Computed values

crystal, symmetry, case, theory, remark, result, measured
Zr4Al3C6, R3m, -, DFT-PBE, -, cell volume per atom 12 Å3/atom, -
Th3SnB, Pm-3m, -, r2SCAN+rVV10, -, E_f -0.3 eV per atom, -
ReRh2Pt, P4mm, (001) surface, RPBE, -, "RPBE E_ads(N2, molecular) -0.40 eV", -
Ba(OH)2, C2, -, DFT-HSE06, -, calculated Eg (direct) 6.57 eV, -
(10-12)-oriented BaCd2P2 surface, P-3m1, -, r2SCAN+rVV10, -, surface energy per unit area 0.8 J/m², -
CsTa3Se6, P31m, (0001) surface, DFT-PBE, perhaps lowered by a distortion, surface energy per unit area 0.2 J/m², -
PdPt4SnP, P4/mmm, -, DFT-r2SCAN, -, cell volume per atom 16 Å3/atom, -
(01-12)-oriented Chevrel-phase SnMo6S8 surface, -, -, DFT-r2SCAN, -, work function 5.4 eV, -
(11-21)-oriented CaCu5-type SrCu5 surface, -, -, DFT-r2SCAN, -, surface energy per unit area 1.1 J/m², -
GaIn3As4 on Ga3InAs4 (ε = +0.8%) with cation-first stacking, -, -, DFT-PBEsol, -, magnitude of ε_barrier 2.80 %, -
(211)-oriented CaPt3O4 surface, Pm-3n, alternative termination, r2SCAN+rVV10, -, surface energy per unit area 2.0 J/m², -
solid solution of 12% Ge in Si grown at 600 °C and containing 10^20 Ga dopant atoms per cm³, -, -, "HSE (25% exact exchange in Si, 33% in Ge)", -, acceptor energy level 0.0464 eV, -
ErAlB4, Pbam, -, DFT-r2SCAN, -, density ρ 6.58 g/cm3; formation energy ΔEcp relative to the most competing phases -11 meV atom⁻¹; electronic density of states at the Fermi level N(EF) 0.12 per eV per atom, -
lorándite TlAsS2, -, -, DFT-HSE06, -, calculated Eg (direct) 2.39 eV, band gap 1.8 eV (lorandite)
Au2Bi, Fd-3m, (111) surface, RPBE, -, ΔE_O (RPBE) 1.35 eV; ΔE_OH* (RPBE) 0.53 eV; DFT-RPBE adsorption energy of atomic oxygen minus that of OH 0.82 eV, -
Ce3Ta2Si3, P6_3/mcm, -, DFT-PBE, -, cell volume per atom 20 Å3/atom, -